First-principles data

* wurtzite GaN (#186), pair made of Mn at the Ga position and Sc at the Ga position, charge +2, spin 1, about Cs symmetry: PBEsol on HSE06 geometries total spin-up minus spin-down population of the Ga atoms 0.12 electrons, total spin-up minus spin-down population of the Mn atoms 1.74 electrons, total spin-up minus spin-down population of the N atoms 0.12 electrons, total spin-up minus spin-down population of the Sc atoms 0.02 electrons
* zinc-blende GaP (#216), Pt at the Ga position, charge +1, spin 1, about Cs symmetry: r2SCAN on HSE06 geometries (remark: the ground state is unsure) total spin-up minus spin-down population of the Ga atoms 0.26 electrons, total spin-up minus spin-down population of the P atoms 1.17 electrons, total spin-up minus spin-down population of the Pt atoms 0.57 electrons